First-principles data

According to DFT-r2SCAN, Ru substituting for W at the (103)[010] symmetric tilt grain boundary in C11b WSi2 (most stable site, one solute atom per 1.00 nm²) has a distance from the Ru solute to the nearest Si atom of 2.52 Å, a distance from the Ru solute to the nearest W atom of 3.08 Å, a net atomic charge of the Ru solute (Bader) of -0.67 e and an atomic volume of the Ru solute (Voronoi) of 13.5 Å^3.